monoclinic Pb3S4Sn(010) surface [P21/m, No. 11], 8.3 Å film by HSEsol -> CBM depth below vacuum 3.17 eV
tetragonal Hf3Te2 [I4/mmm, No. 139], substitutional manganese impurity at the hafnium site (Mn_Hf) (10-fold site), 1 in 15 by r2SCAN+rVV10 -> density of electronic states g(E) within roughly 0.4 eV on either side of the Fermi level 0.519 states/eV per atom, degree of spin polarisation around EF -5.95 %, M_tot per cell 2.689 μB, largest atomic spin magnetic moment 3.720 μB